Computed values

* (101) face of alpha-cristobalite SiO2 carrying 4.9 hydroxyls per square nanometre as single silanols, C atom (in C10H29N4Ta; bonded to N and 3 C) of reacted Ta(NtBu)(NMe2)3 (turned into C10H29N4Ta (with H2 from the slab, on O)), coverage 0.61 × 10¹⁴ cm⁻²: HSE06 ΔSCF on r2SCAN+rVV10 geometries (remark: not checked against measurements; other products may be lower) core-level C 1s binding-energy shift (relative to C bonded to N and 3 C in gaseous Ta(NtBu)(NMe2)3) 0.78 eV